formula & case & method & remark & result \\
\hline
ferroelectric orthorhombic HfO$_{2}$ & aluminum–silicon complex (Al$_\text{Hf}$–Si$_\text{Hf}$), charge -3, C1 symmetry & r2SCAN & - & mean distance from Si to 3 O neighbours (for the defect's Si) 1.706 Å; bond length Al-O (the shortest at the defect) 1.809 Å; net spin moment 0 μB \\
BC* on Mo(110) & - & rev-vdW-DF2 & this method missed its lab check & formation energy (against BH3(g), CH4(g) and H2(g)) -0.54 eV \\